[PBE+D3(BJ)] Bi4Sb4S6Te5Se in Pm: D_calc = 6.631 g/cm³, mean NN distance = 2.826 Å, lattice parameter a = 7.132 Å, b = 4.114 Å, lattice parameter c = 19.20 Å, angle between the a and c axes of the conventional cell = 97.16 °